Simulation summary

| crystal | space group | method | remark | highest phonon wavenumber at q = 0 (without LO–TO splitting) [cm^-1] |
|---|---|---|---|---|
| orthorhombic OsSb2 | No. 58 | DFT-PBEsol | without LO-TO splitting | 233 |